DFT results

At the r2SCAN+SOC level, a (0 1 0) slab of Rh$_2$O$_3$(II) (t$_{film}$ = 7.7 Å) (remark: doubtful: it includes the strain energy of another functional's geometry) shows a surface energy γ of 2.05 J m⁻².
At the AM05 level, the (110) surface of TiNb2V (F-43m) (9.0 Å film) (remark: doubtful: it includes the strain energy of another functional's geometry) shows a surface energy γ of 2.37 J m⁻².
According to DFT-PBEsol, Ir$_2$La$_5$(0 0 1) surface (C2/c) (t$_{film}$ = 10.9 Å) has a surface energy γ of 1.03 J m⁻².
According to DFT-r2SCAN, TeSe(0 1 0) surface (P2$_1$2$_1$2$_1$) (t$_{film}$ = 16.4 Å) (remark: doubtful: it includes the strain energy of another functional's geometry) has a surface energy γ of 0.11 J m⁻².